First-principles data

When a (11$\bar{2}$0)-oriented surface of rhombohedral Ge$_{6}$As$_{2}$Te$_{9}$ [R3m] is calculated with r2SCAN+rVV10, the surface energy is 0.39 J/m².